Simulation summary

| crystal | case | theory | mean distance to the nearest neighbour [Å] | distance between the film's outermost nuclei [Å] | shortest distance between two atoms [Å] |
|---|---|---|---|---|---|
| (111) nickel surface | d_slab = 10.0 Å | PBEsol | 2.432 | 7.945 | 2.428 |